Computed values

formula	symmetry	case	functional	remark	result	experiment
Sb2Te3	P-3m1, #164	-	HSE06+D3	-	lattice constant a 4.242 Å; c 10.62 Å; density 6.288 g/cm³; average distance from each atom to its closest neighbor 3.009 Å	Sb2Te3 (rhombohedral, R-3m): density 6.5 g/cm³
Ga3Al2N5	I-4m2	-	r²SCAN	-	density 5.035 g/cm³; average distance from each atom to its closest neighbor 1.919 Å; lattice constant a 3.147 Å; c 22.20 Å; mean distance d_avg of the 4 nearest atoms from the Ga site 1.944 Å	-
ordered ZnS0.5Se0.5	I-42d, #122	(110)-plane biaxial strain: +1%	r²SCAN	-	computed band gap 2.15 eV	-
PbSrSSe	R3m, #160	-	PET-OMAD-S (machine-learned potential)	-	G_Hill 26.29 GPa; Hill Young's modulus E_H 66.88 GPa; C11 80.31 GPa; C12 26.93 GPa; C13 38.17 GPa; C33 72.78 GPa	-
VTi2Si2	P4/mbm, #127	uniaxial strain ε = -0.5% along [110]	MACE-MPA-0 (machine-learned potential)	-	volume 14.6 Å^3/atom	-
CoPt2	Immm	-	MACE-MPA-0 (machine-learned potential)	without LO-TO splitting	highest phonon wavenumber at q = 0 (without LO–TO splitting) 186 cm^-1	-
SnCd2Mg	P4/mmm, #123	-	r²SCAN	doubtful	mean carrier speed at the Fermi energy 12.50 10⁵ m/s	-
Cd4SnSe5	I-4, #82	(001)-plane biaxial strain: +3%	PBEsol	-	ΔE vs. the undeformed cell 4.874 meV/atom; mean biaxial stress (tension positive) 0.854 GPa	-